DFT results

crystal  case  functional  remark  result
Mo(CH2CHCHCH2)3 adsorbed on O-precovered Mo(110) with 11.4 O atoms per nm²  cell cross-section 1.75 nm^2  rev-vdW-DF2  the layer has a lower arrangement that the search missed  net charge of the adsorbed species by Bader analysis -0.12 e; ΔWF on adsorption -1.63 eV; largest harmonic frequency of the adsorbed species 3110 cm⁻¹
(CH3)2NNH2 on CO-precovered Ru(0001) (9.8 CO/nm²)  cell cross-section 1.02 nm^2  rev-vdW-DF2  the layer rearranges into a higher form than its reference, and a lower one may exist  net charge of the adsorbed species by Bader analysis 0.40 e; ΔWF on adsorption -0.83 eV; largest harmonic frequency of the adsorbed species 3268 cm⁻¹
CuI adsorbed on the H-precovered Al-terminated θ-CuAl2(001) surface (19.2 H atoms/nm²)  cell cross-section 1.46 nm^2  rev-vdW-DF2  -  net charge of the adsorbed species by Bader analysis -0.41 e; ΔWF on adsorption -0.35 eV; largest harmonic frequency of the adsorbed species 166 cm⁻¹
Cl on TaSi2(10-12), Si-terminated and precovered with 11.8 Si adatoms/nm²  cell cross-section 1.53 nm^2  rev-vdW-DF2  -  net charge of the adsorbed species by Bader analysis -0.73 e; ΔWF on adsorption 0.10 eV; largest harmonic frequency of the adsorbed species 331 cm⁻¹
N2H4(ad) on an Ir(111) slab preloaded with 1.2 C5H4Et groups per nm²  cell cross-section 1.61 nm^2  rev-vdW-DF2  -  net charge of the adsorbed species by Bader analysis 0.21 e; ΔWF on adsorption -0.19 eV; largest harmonic frequency of the adsorbed species 3378 cm⁻¹
adsorbed SiH3(NiPr2) on clean GaN(10-10)  intact molecule, surface coverage 1.01 nm^-2  r2SCAN+rVV10  at best metastable, as a reacted form is lower in r2SCAN+rVV10  net charge of the adsorbed species by Bader partitioning 0.09 e; change in vacuum level on adsorption -1.34 eV
HCl on NiSi2(111) with Si termination and an Ni precoverage of 15.6 per nm²  cell cross-section 1.15 nm^2  rev-vdW-DF2  -  net charge of the adsorbed species by Bader analysis 0.03 e; ΔWF on adsorption -0.30 eV; largest harmonic frequency of the adsorbed species 2683 cm⁻¹
CH3 adsorbate on the NiAl(110) slab with mixed Al–Ni termination and a pre-existing adlayer of 5.3 Al(CH3) units per nm²  cell cross-section 0.94 nm^2  rev-vdW-DF2  -  net charge of the adsorbed species by Bader analysis -0.72 e; ΔWF on adsorption 0.10 eV; largest harmonic frequency of the adsorbed species 3019 cm⁻¹
I* on Si-terminated tetragonal WSi2(112) pre-covered with 5.6 I nm⁻²  cell cross-section 1.24 nm^2  rev-vdW-DF2  the surface itself rearranges; the layer rearranges into a higher form than its reference, and a lower one may exist; the layer has a lower arrangement that the search missed; may include a further rebuilding of the surface  net charge of the adsorbed species by Bader analysis -0.42 e; ΔWF on adsorption -0.13 eV; largest harmonic frequency of the adsorbed species 132 cm⁻¹
B2H6 on C-type (bixbyite) In2O3(111) after fluorination to 3.4 bridging F per square nanometre  intact molecule, surface coverage 0.56 nm^-2  r2SCAN+rVV10  at best metastable, as a reacted form is lower in r2SCAN+rVV10  net charge of the adsorbed species by Bader partitioning 0.05 e; change in vacuum level on adsorption -0.25 eV
SiH2F(ads) on Pt(111)  -  rev-vdW-DF2  -  net charge of the adsorbed species by Bader analysis 0.56 e; adsorbate-induced work function change, one adsorbate per 1.29 nm² 0.02 eV; largest harmonic frequency of the adsorbed species 2140 cm⁻¹
CH3 adsorbate on the CoSi(100) slab with mixed Co–Si termination and a pre-existing adlayer of 3.4 CO units per nm²  cell cross-section 1.17 nm^2  rev-vdW-DF2  -  net charge of the adsorbed species by Bader analysis -0.62 e; ΔWF on adsorption -0.15 eV; largest harmonic frequency of the adsorbed species 3041 cm⁻¹
N2/Si(111):CH3, with each top-layer Si bonded to a single CH3  intact molecule, surface coverage 0.87 nm^-2  r2SCAN+rVV10  -  net charge of the adsorbed species by Bader partitioning -0.01 e; change in vacuum level on adsorption -0.01 eV
SiMe3Cl adsorbed on α-cristobalite SiO2(101) with 4.9 Cl per nm²  intact molecule, surface coverage 0.61 nm^-2  r2SCAN+rVV10  -  net charge of the adsorbed species by Bader partitioning 0.01 e; change in vacuum level on adsorption -0.35 eV
C2H4 on the unhydroxylated clean wz-ZnO(10-10) surface  intact molecule, surface coverage 0.75 nm^-2  r2SCAN+rVV10  -  net charge of the adsorbed species by Bader partitioning 0.11 e; change in vacuum level on adsorption -0.48 eV
CH2CHCC adsorbed on Si/Ti-terminated Ti5Si3(0001)  -  rev-vdW-DF2  the program warned about an electronic state  net charge of the adsorbed species by Bader analysis -2.03 e; adsorbate-induced work function change, one adsorbate per 1.44 nm² -0.11 eV; largest harmonic frequency of the adsorbed species 3131 cm⁻¹
SiH3CH3 adsorbed on Si-terminated IrSi(011) (axes b < a < c) precovered with 4.4 PF3 per nm²  cell cross-section 1.57 nm^2  rev-vdW-DF2  -  net charge of the adsorbed species by Bader analysis 0.02 e; ΔWF on adsorption 0.10 eV; largest harmonic frequency of the adsorbed species 3033 cm⁻¹
SiH2(NEt2)2 adsorbed on Si0.5Ge0.5(100), with OH on each dimer's Si and H on its Ge, on alternate sides of the row  intact molecule, surface coverage 0.41 nm^-2  r2SCAN+rVV10  one random arrangement of the alloy  net charge of the adsorbed species by Bader partitioning 0.07 e; change in vacuum level on adsorption -0.35 eV
pyridine/Au(111), clean surface  intact molecule, surface coverage 0.86 nm^-2  r2SCAN+rVV10  the real surface's reconstruction is left out  net charge of the adsorbed species by Bader partitioning 0.14 e; adsorbate-induced work-function shift, Δφ -1.38 eV
[Rh(cyclo-CCHCHCHCH)(CO)2] adsorbed on the (100) surface of rhodium  -  rev-vdW-DF2  an adsorbate's ring lies on the surface, and has nearly left its metal  net charge of the adsorbed species by Bader analysis -0.53 e; adsorbate-induced work function change, one adsorbate per 1.82 nm² -0.11 eV; largest harmonic frequency of the adsorbed species 3110 cm⁻¹
SiH2I2 on Ni-terminated δ-Ni2Si(100) (b < a < c setting) with 2.9 CH2CHCH2 nm⁻² preadsorbed  cell cross-section 1.05 nm^2  rev-vdW-DF2  the layer rearranges into a higher form than its reference, and a lower one may exist; it may split as it lands  net charge of the adsorbed species by Bader analysis -0.10 e; ΔWF on adsorption 0.24 eV; largest harmonic frequency of the adsorbed species 1632 cm⁻¹
SiH2I on Ni/Si-terminated NiSi(111) with 0.6 iPr-dad nm⁻² preadsorbed  1.54 nm² cell, iPr-dad: 1,4-diisopropyl-1,4-diazabutadiene  rev-vdW-DF2  -  net charge of the adsorbed species by Bader analysis -0.19 e; ΔWF on adsorption 0.19 eV; largest harmonic frequency of the adsorbed species 2138 cm⁻¹
WCl5 on clean Pd(111)  intact molecule, surface coverage 0.95 nm^-2  r2SCAN+rVV10  -  net charge of the adsorbed species by Bader partitioning -0.48 e; adsorbate-induced work-function shift, Δφ 0.47 eV; size of the Hirshfeld-partitioned spin moment on the adsorbed species 0.97 μ_B
O2 adsorbate on MgO(111) hydroxylated to 13.1 bridging OH per nm²  intact molecule, surface coverage 1.09 nm^-2  r2SCAN+rVV10  the gap nearly closes, so it's sensitive to the cell and method  net charge of the adsorbed species by Bader partitioning -0.04 e; change in vacuum level on adsorption 0.15 eV; size of the Hirshfeld-partitioned spin moment on the adsorbed species 1.94 μ_B